DFT results

Task: estimate the PBEsol result for Ca₃AlNbO₇ (I4mm).
Answer: electron effective mass m* 0.40 m0